Sc2Se2Te, 2D sheet, strained +1.2% along both in-plane axes; r2SCAN; hole effective mass (harmonic mean over directions): 0.212 m_0; strain energy Es: 2.639 meV atom⁻¹; average in-plane stress (tensile positive): 1.250 N/m
SnGeSi2O8 in Imm2, No. 44; mBJ; hole effective mass (harmonic mean over directions): 1.587 m_0
ordered W0.75Mo0.25S2 in Imm2, No. 44, biaxially strained by +2% in the (010) plane, cell otherwise fixed; PBE+D3(BJ); hole effective mass (harmonic mean over directions): 0.615 m_0; strain energy Es: 12.12 meV atom⁻¹; ⟨σ∥⟩ (tension positive): 5.558 GPa
strontium aluminum tantalate in P4/mmm, No. 123, same cell size and shape as Sr2ScTaO6; r2SCAN (remark: doubtful); hole effective mass (harmonic mean over directions): 1.418 m_0
zinc aluminate spinel; r²SCAN+D3(BJ) (remark: doubtful); hole effective mass (harmonic mean over directions): 0.940 m_0
LiBiV4O12 in P-1, at 5 GPa; r2SCAN; hole effective mass (harmonic mean over directions): 0.894 m_0
strontium hafnium zirconium oxide Sr2HfZrO6 in Pmm2, No. 25, 6 GPa; PBEsol (remark: doubtful); hole effective mass (harmonic mean over directions): 1.283 m_0
TiSiC2 in P6_3mc, No. 186, -3% isotropic strain within the (0001) plane; PBEsol; hole effective mass (harmonic mean over directions): 0.320 m_0; strain energy Es: 23.61 meV atom⁻¹; ⟨σ∥⟩ (tension positive): -11.36 GPa